First-principles data

Task: estimate the the learned potential PET-MAD, at its own relaxed structure and not DFT's result for WBe<sub>2</sub>C<sub>2</sub> (space group P6<sub>3</sub>/mmc).
Answer: volume per atom (ML potential) 8.16 Å³ per atom, ML-potential formation energy E<sub>form</sub> -0.219 eV/atom and machine-learning force field (MLFF) energy above rival phases 22 meV/atom

Task: estimate the the learned potential PET-MAD, at its own relaxed structure and not DFT's result for K<sub>4</sub>ZrO<sub>4</sub> (space group P-43m).
Answer: volume per atom (ML potential) 19.85 Å³ per atom, ML-potential formation energy E<sub>form</sub> -2.023 eV/atom and machine-learning force field (MLFF) energy above rival phases 305 meV/atom

Q: What does the learned potential PET-MAD, at its own relaxed structure and not DFT's give for Li<sub>5</sub>Ga<sub>4</sub>Pb (space group I4<sub>1</sub>/a)?
A: The volume per atom (ML potential) is 17.00 Å³ per atom, the ML-potential formation energy E<sub>form</sub> is -0.296 eV/atom and the machine-learning force field (MLFF) energy above rival phases is 69 meV/atom.

Q: What does the learned potential PET-MAD, at its own relaxed structure and not DFT's give for NaRu<sub>2</sub>Ge<sub>2</sub> (space group Fddd)?
A: The volume per atom (ML potential) is 19.71 Å³ per atom, the ML-potential formation energy E<sub>form</sub> is -0.167 eV/atom and the machine-learning force field (MLFF) energy above rival phases is 48 meV/atom.